DFT results

r2SCAN gives NbMo2O8 (No. 164) a mean atomic volume of 16.1 Å^3/atom.